Simulation summary

compound & symmetry & system & method & remark & result \\
\hline
NaAgF4 & Fmmm & Ca substituting for Na, 1 in 4 & RS-DDH & doubtful: the moment doesn't fit the electron count, so bands are partly filled on this k-mesh & calculated width of the largest electronic gap close to EF 4.078 eV; calculated energy separation between the highest filled and lowest empty states 0.000 eV; cell spin magnetic moment 0.500 μB; maximum local spin moment 0.184 μB \\
La2ScGe2 & No. 127 & neutral native La interstitial, 30-site supercell & r2SCAN+SOC & - & density of states within about 0.4 eV of the Fermi energy 0.821 states/eV per atom \\
Mg3Gd & Fm-3m & neutral Mg vacancy (next to 4 Gd and 4 Mg), 32-atom cell & PBEsol & not the ground state & mean radial displacement of the defect's first coordination shell (positive outward) -0.170 Å; max. displacement of host atoms 0.388 Å \\
L12 VPd3(111) slab & - & slab thickness = 6.6 Å & r2SCAN & - & net magnetic moment μ 0.50 Bohr magnetons per atom \\